Calculated properties

| Formula | Symmetry | Case | Theory | Result |
|---|---|---|---|---|
| trigonal MgS$_{2}$Zn(11$\bar{2}$0) | P3m1, no. 156 | d$_{slab}$ = 7.8 Å | mBEEF | electron affinity 3.10 eV |
| trigonal PdPt$_{2}$Se$_{3}$Te$_{3}$ | P31m, no. 157 | - | HSE06+D3(BJ) | density of states within about 0.4 eV of the Fermi level 0.245 states/eV per atom; energy of mixing from Pt2PdTe6 and Pt2PdSe6 in the P-31m structure 3.695 meV/atom |